Pb3Cd2S5 in I4/mmm, (100) in-plane biaxial strain of +1.5% by DFT (PBEsol) => energy relative to the unstrained structure 3.663 meV atom⁻¹, average of the two in-plane principal stresses (tension taken as positive) 1.638 GPa
Ba6SSe3Te2 in C2/m, (100) in-plane biaxial strain of -0.8% by DFT (r2SCAN) => energy relative to the unstrained structure 1.631 meV atom⁻¹, average of the two in-plane principal stresses (tension taken as positive) -0.778 GPa